First-principles data

formula & space group & system & functional & result \\
\hline
Sc2SiTe & R-3m & -1% biaxial strain in the (10-10) plane & DFT (r2SCAN) & cell length a 4.006 Å; lattice constant c 19.93 Å; mass density 4.457 g cm⁻³; mean nearest-neighbour distance 2.775 Å; distance from tellurium to the closest atom in its first coordination shell 2.970 Å; distance from tellurium to the furthest atom in its first coordination sphere 2.983 Å \\
Zr2InMg & P4/mmm & on the lattice of Zr2InAl & WC & theoretical band gap 0.00 eV \\
BaTiNb$_2$O$_8$ & P-3m1 & uniaxial strain ε = +1.5% along [11-20] & PET-OMat-S+D3(BJ) (machine-learned potential) & E$_{strain}$ 0.981 meV per atom; longitudinal stress in uniaxial tension (+) or compression (−) 1.227 GPa \\
L12 Pt$_3$Cd & - & at the lattice parameters of Pt$_3$In & DFT-PBEsol & lowest zone-centre optic mode frequency (negative when imaginary) 113.1 cm⁻¹ \\